Calculations on TiTa2VC3 (space group R3m) with PBEsol (remark: doubtful: the average over energy may be far from the value at the Fermi level itself, and can even change the other way) yield a mean density of states in a window of roughly ±0.4 eV centred on E_F of 0.542 states/eV per atom.
With HSE06, we obtain for Cu6InO8 (space group Fm-3m) a mean density of states in a window of roughly ±0.4 eV centred on E_F of 0.334 states/eV per atom, a Hill-averaged shear modulus G_H of 41.23 GPa, a Young's modulus (Voigt–Reuss–Hill average) of 113.1 GPa, a single-crystal elastic constant C11 of 204.9 GPa, a single-crystal elastic constant C12 of 118.8 GPa and a single-crystal elastic constant C44 of 40.04 GPa.
Calculations on Mg-site Ag (Ag_{Mg}) (next to 2 Al, 2 In and 8 Mg) in Mg6InAl (space group P4/mmm) (x_Ag = 8.33%) with HSE06 yield a mean density of states in a window of roughly ±0.4 eV centred on E_F of 0.383 states/eV per atom.
With HSE06, we obtain for a neutral Ba vacancy (V_{Ba}) in NaBa3IrO6 (space group R-3c) (supercell size: 44 atoms) a mean density of states in a window of roughly ±0.4 eV centred on E_F of 0.084 states/eV per atom, a spin polarization near E_F of -96.07 %, a net spin magnetic moment per cell of 10 μB and a maximum spin magnetic moment on a single atom of 1.387 μB.
With LDA, we obtain for a neutral Co vacancy (next to 5 Ge and 8 Ni) in Co2Ni6SiGe3 (space group Pm) (24-atom cell) a mean density of states in a window of roughly ±0.4 eV centred on E_F of 0.570 states/eV per atom.
Calculations on a neutral Ru-on-Ge antisite defect (Ru_{Ge}) in YRu2GeC (space group Cmcm) (supercell size: 30 atoms) with r2SCAN+D3(BJ)+SOC yield a mean density of states in a window of roughly ±0.4 eV centred on E_F of 0.474 states/eV per atom.
Calculations on a neutral Ta vacancy (8-fold site) in Ta5BGe3 (space group P63/mcm) (36-atom cell) with SOGGA yield a mean density of states in a window of roughly ±0.4 eV centred on E_F of 0.408 states/eV per atom.
Calculations on LaAu9Bi2 (space group C2/m) with r2SCAN+D3(BJ) yield a mean density of states in a window of roughly ±0.4 eV centred on E_F of 0.409 states/eV per atom.